We ran optB88-vdW on MgRuIrSn (space group F-43m) and found that its mean atomic volume is 16.2 Å^3/atom. We ran r2SCAN on D019 Co₃W ((0001)-layered antiferromagnetic order) and found that its density of states within about 0.2 eV of the Fermi energy is 0.827 states/eV per atom and its highest spin moment of any atom is 0.306 μB.